We ran DFT-r2SCAN on the 193Ir Mössbauer spectrum of Ir<sub>2</sub>Mg<sub>9</sub>Sr in I4<sub>1</sub>/amd and found that its Ir isomer shift relative to Ir metal is 0.69 mm/s.